| Compound | Case | Functional | Remark | Result |
|---|---|---|---|---|
| NH<sub>2</sub> precursor or reactant on a fluorinated monoclinic HfO<sub>2</sub>(-111) surface with 18.3 fluorine atoms per nm² | coverage 0.76 × 10¹⁴ cm⁻², molecular state | r2SCAN+rVV10 | the surface is metastable, as it has a lower form; a bond of the surface opens | shortest bond from adsorbate N to surface Hf 2.35 Å; largest change in N-H bond length on adsorption -0.006 Å |
| CH<sub>2</sub>N adsorbate on the Hf/N-terminated HfN(100) facet | - | rev-vdW-DF2 | the program warned about an electronic state | shortest bond from adsorbate N to surface Hf 2.04 Å; C-H bond length within the adsorbate 1.11 Å; C-N bond length within the adsorbate 1.26 Å |